First-principles data

ωB97X-D3(BJ) run on gaseous N2F2⁻, doublet, in loosely held pieces, anion of: difluorodiazene finished: Hirshfeld partial charge on each fluorine atom = -0.43 e, Hirshfeld partial charge on each nitrogen atom = -0.07 e, Hirshfeld spin population ρ_spin of each F = 0.45, Hirshfeld spin population ρ_spin of each N = 0.05
ωB97X-D3(BJ) run on gaseous 2-C4F6, name: hexafluoro-2-butyne finished: Hirshfeld partial charge on each fluorine atom = -0.06 e, algebraically smallest Hirshfeld charge of an individual carbon atom = -0.06 e, Hirshfeld charge of the most positive carbon atom = 0.24 e